crystal & theory & remark & ΔH^‡ at 298 K for one step, referenced to isolated reactants [kJ/mol] \\
\hline
gas-phase reaction TaCl5 + H2O → TaCl4(OH) + HCl & r2SCAN-D4//PBE0-D3(BJ) & not checked against measurements; the barrier from the reactants' complex may be much higher & -3.6 \\